DFT results

* a-InGaZnO₄ (low density, 5.24 g/cc), Zn atom (bonded to 5 O at 1.96 to 2.16 Å), defect-free, melt-quenched sample 2: HSE06 on r²SCAN geometries (remark: such values missed their lab check; a learned potential made the glass) C_Q(⁶⁷Zn) 12.5 MHz
* amorphous In-Zn-O with In:Zn = 1:1, Zn atom (bonded to 4 O; 2.42 Å from the defect) at an O vacancy holding one H (charge +1; as H on metal; the missing O was bonded to 1 In and 3 Zn; nearest metals Zn at 1.7 Å, In at 2.2 Å, Zn at 2.4 Å, Zn at 2.5 Å and In at 3.3 Å): HSE06 on r²SCAN geometries (remark: such values missed their lab check; a learned potential made the glass) C_Q(⁶⁷Zn) -16.1 MHz
* amorphous Ga-Zn-O with Ga:Zn = 1:1, Zn atom (bonded to 4 O at 1.96 to 2.05 Å), defect-free, melt-quenched sample 1: LAK on r²SCAN geometries (remark: such values missed their lab check; a learned potential made the glass) C_Q(⁶⁷Zn) 21.0 MHz
* amorphous In-Zn-O with In:Zn = 1:3, Zn atom (bonded to 5 O; 3.94 Å from the defect) at an O vacancy holding one H (charge +1; as H on metal; the missing O was bonded to 1 In and 3 Zn; nearest metals Zn at 1.9 Å, In at 2.1 Å, Zn at 2.3 Å, Zn at 2.8 Å and Zn at 3.2 Å): HSE06 on r²SCAN geometries (remark: such values missed their lab check; a learned potential made the glass) C_Q(⁶⁷Zn) 16.1 MHz
* a-InGaZnO (In:Ga:Zn = 2:1:1), Zn atom (bonded to 4 O; 3.56 Å from the defect) at an O vacancy (charge +2; the missing O was bonded to 2 In and 2 Ga; nearest metals In at 2.2 Å, In at 2.5 Å, Ga at 2.5 Å, Ga at 2.6 Å and In at 3.0 Å): DFT (r2SCAN) (remark: such values missed their lab check; a learned potential made the glass; includes a lasting rearrangement of the glass) C_Q(⁶⁷Zn) 14.3 MHz, quadrupolar asymmetry parameter ηQ 0.16
* a-InGaZnO (In:Ga:Zn = 5:1:6), Zn atom (bonded to 5 O; 2.63 Å from the defect) at interstitial H (charge +1; as a hydroxyl; nearest metals Zn at 2.6 Å, Zn at 2.6 Å, In at 2.6 Å, Zn at 2.8 Å and Zn at 2.8 Å): DFT (r2SCAN) (remark: such values missed their lab check; a learned potential made the glass; includes a lasting rearrangement of the glass) C_Q(⁶⁷Zn) 19.4 MHz, quadrupolar asymmetry parameter ηQ 0.77
* a-InGaZnO (In:Ga:Zn = 1:1:4), Zn atom (bonded to 4 O; 2.76 Å from the defect) at interstitial H (charge -1; as a hydroxyl; nearest metals In at 2.5 Å, Zn at 2.7 Å, Zn at 2.7 Å, Zn at 2.7 Å and Zn at 2.7 Å): LAK on r²SCAN geometries (remark: such values missed their lab check; a learned potential made the glass; metals trap two of the electrons, and in HSE06 such forms are almost never as stable as charge +1; includes a lasting rearrangement of the glass) C_Q(⁶⁷Zn) 17.0 MHz
* a-InGaZnO (In:Ga:Zn = 4:2:3), Zn atom (bonded to 4 O; 3.96 Å from the defect) at an O vacancy holding one H (charge +1; as H on metal; the missing O was bonded to 2 In and 2 Ga; nearest metals Ga at 1.8 Å, Ga at 2.1 Å, In at 2.5 Å, In at 2.5 Å and Zn at 3.2 Å): DFT (r2SCAN) (remark: such values missed their lab check; a learned potential made the glass) C_Q(⁶⁷Zn) 21.0 MHz, quadrupolar asymmetry parameter ηQ 0.55
* a-InGaZnO (In:Ga:Zn = 1:3:2), Zn atom (bonded to 4 O; 3.88 Å from the defect) at an O vacancy holding one H (charge -1; as H on metal; the missing O was bonded to 1 In, 1 Ga and 2 Zn; nearest metals Zn at 1.4 Å, Ga at 1.6 Å, Zn at 2.3 Å, In at 2.4 Å and Ga at 3.4 Å): LAK on r²SCAN geometries (remark: such values missed their lab check; a learned potential made the glass; it may ionize in a larger cell; metals trap two of the electrons, and in HSE06 such forms are almost never as stable as charge +1) C_Q(⁶⁷Zn) 33.0 MHz
* amorphous In-Ga-Zn oxide (In:Ga:Zn = 1:3:6), Zn atom (bonded to 4 O; 3.79 Å from the defect) at an O vacancy holding one H (charge -1; as H on metal; the missing O was bonded to 1 In, 1 Ga and 2 Zn; nearest metals Ga at 1.9 Å, Zn at 2.0 Å, Zn at 2.3 Å, In at 2.9 Å and Zn at 3.5 Å): DFT (r2SCAN) (remark: such values missed their lab check; a learned potential made the glass; it may ionize in a larger cell; metals trap two of the electrons, and in HSE06 such forms are almost never as stable as charge +1; the sign means little, as η is near 1) C_Q(⁶⁷Zn) -19.0 MHz, quadrupolar asymmetry parameter ηQ 0.95
* amorphous Ga-Zn oxide (Ga:Zn = 1:5), Zn atom (bonded to 3 O and 1 H; to 4 O without the defect; 1.79 Å from the defect) at an O vacancy holding one H (charge +1; as H on metal; the missing O was bonded to 1 Ga and 2 Zn; nearest metals Ga at 1.9 Å, Zn at 2.0 Å, Zn at 2.6 Å, Zn at 2.8 Å and Zn at 2.9 Å): DFT (r2SCAN) (remark: such values missed their lab check; a learned potential made the glass; includes a lasting rearrangement of the glass) C_Q(⁶⁷Zn) 22.2 MHz, quadrupolar asymmetry parameter ηQ 0.56
* a-InGaZnO (In:Ga:Zn = 1:1:2), Zn atom (bonded to 4 O; 3.38 Å from the defect) at an O vacancy holding one H (charge -1; as H on metal; the missing O was bonded to 1 In, 1 Ga and 2 Zn; nearest metals Zn at 2.0 Å, Ga at 2.0 Å, In at 2.1 Å, Zn at 2.3 Å and Zn at 3.4 Å): LAK on r²SCAN geometries (remark: such values missed their lab check; a learned potential made the glass; it may ionize in a larger cell; metals trap two of the electrons, and in HSE06 such forms are almost never as stable as charge +1) C_Q(⁶⁷Zn) 25.6 MHz
* a-InGaZnO (In:Ga:Zn = 1:2:1), Zn atom (bonded to 5 O; 3.00 Å from the defect) at interstitial H (charge -1; as H on metal; nearest metals Zn at 1.7 Å, In at 2.0 Å, In at 2.6 Å, Zn at 3.0 Å and Ga at 3.1 Å): LAK on r²SCAN geometries (remark: such values missed their lab check; a learned potential made the glass; usually not the lowest form at this charge) C_Q(⁶⁷Zn) -18.2 MHz
* amorphous Ga-Zn-O with Ga:Zn = 1:2, Zn atom (neighbours O at 1.88, 1.89 and 1.93 Å; nearest metal Ga at 2.91 Å; 2.44 Å from the defect) at interstitial H (charge +1; as a hydroxyl; nearest metals Ga at 2.4 Å, Zn at 2.4 Å, Zn at 2.4 Å, Zn at 2.7 Å and Zn at 2.9 Å): LAK on r²SCAN geometries (remark: such values missed their lab check; a learned potential made the glass; includes a lasting rearrangement of the glass) C_Q(⁶⁷Zn) 50.7 MHz, quadrupolar asymmetry parameter ηQ 0.36
* amorphous In-Zn-O with In:Zn = 1:2, Zn atom (bonded to 4 O; 3.68 Å from the defect) at interstitial H (charge -1; as a hydroxyl; nearest metals Zn at 2.3 Å, Zn at 2.4 Å, Zn at 2.5 Å, In at 2.8 Å and Zn at 3.0 Å): LAK on r²SCAN geometries (remark: such values missed their lab check; a learned potential made the glass; metals trap two of the electrons, and in HSE06 such forms are almost never as stable as charge +1) C_Q(⁶⁷Zn) 28.8 MHz
* amorphous Ga-Zn-O with Ga:Zn = 2:1, Zn atom (neighbours O at 1.93, 1.99 and 2.09 Å; H at 1.72 Å; nearest metal Zn at 2.71 Å; 1.72 Å from the defect) at interstitial H (charge -1; as H on metal; nearest metals Zn at 1.7 Å, Zn at 1.8 Å, Zn at 1.9 Å, Ga at 3.1 Å and Ga at 3.5 Å): DFT (r2SCAN) (remark: such values missed their lab check; a learned potential made the glass; usually not the lowest form at this charge; includes a lasting rearrangement of the glass) C_Q(⁶⁷Zn) -16.2 MHz, quadrupolar asymmetry parameter ηQ 0.61